Calculations on a surface Ir atom (bonded to 9 Ir, and to O of the adsorbate; level with the adsorbate-free surface's top heavy atom; one of 2 alike) beside intact adsorbed Si(OEt)4 on Ir(111) (clean surface) (surface concentration Γ = 0.98 nm⁻²) with r²SCAN+rVV10 yield a minimum Ir–Ir bond length of 2.69 Å, a longest Ir-Ir bond distance of 2.74 Å and an iridium–oxygen bond distance to the adsorbate of 2.42 Å.